Calculated properties

Crystal, Symmetry, Case, Theory, Remark, Result
Rb2SrTi2O6, I4/mmm, -, r²SCAN, -, computed energy band gap 2.43 eV
Cs2CuAu2, Cmce, -, r2SCAN+rVV10, -, bulk modulus 31 GPa
CsHfReN4, P-3, (0001) face, r2SCAN+rVV10, may be polar, E_surf 0.61 J/m2
ordered Ba0.5Sr0.5O2, C2/m, -, HSE06, -, computed minimum direct band gap 4.71 eV